Calculated properties

We ran r2SCANh on tetragonal ordered AlAs0.5Sb0.5 (space group P-4m2, no. 115) (+2.4% (001) biaxial strain) and found that its theoretical Eg is 1.38 eV.

When rhombohedral CuNa5Sb2 (space group R-3m, no. 166) is calculated with PBEsol, the B0 is 24 GPa.

When tetragonal Al3Ru2Ca (space group P4/mmm, no. 123) is calculated with PBEsol, the mean atomic volume is 16.2 A^3/atom.

We ran PBEsol on PbTi2O5 (space group Pmmn) (on the lattice of CaTi2O5) and found that its theoretical Eg is 2.13 eV.

When HfTiGe2 (space group R-3m) is calculated with PET-MAD-S 1.6 (machine-learned potential), the shear modulus (VRH average) is 58.81 GPa, the Young's modulus (Voigt–Reuss–Hill average) is 151.0 GPa, the elastic modulus C11 is 194.4 GPa, the elastic modulus C12 is 57.00 GPa, the elastic modulus C13 is 97.79 GPa and the elastic modulus C33 is 153.2 GPa.

We ran MACE-MPA-0 (machine-learned potential) on tetragonal Ca2SrBaP2O (space group I4mm, no. 107) (+0.5% [001] uniaxial strain) (remark: without LO-TO splitting) and found that its top zone-centre optical mode is 380 cm⁻¹.

We ran HSE06 on monoclinic ordered CdGeP1.5Sb0.5 (space group C2, no. 5) and found that its theoretical Eg is 1.05 eV.

We ran PBEsol+DMFT on hexagonal VTa2N3 (space group P-62c, no. 190) and found that its largest local d moment surviving at long times in the paramagnet is 0.139 μB, its highest instantaneous on-site magnetic moment of the d electrons is 1.689 μB and its quasiparticle mass enhancement is 1.200.

We ran LDA on trigonal Al3PAs2 (space group P3m1, no. 156) and found that its ΔHf is -0.51 eV atom⁻¹.

We ran PBEsol on tetragonal PdPt6Ti (space group P4/mmm, no. 123) (+1% (001) biaxial strain) and found that its theoretical Eg is 0.00 eV.

We ran r²SCAN on Li2ZnScInSe4S (space group Cm) and found that its average distance between In and its 4 nearest neighbours is 2.601 Å and its average distance between Sc and its 4 nearest neighbours is 2.536 Å.

When monoclinic Rb2Cs2HFBr2 (space group P2/m, no. 10) is calculated with PBEsol, the Debye temperature from elastic wave velocities is 136.4 K.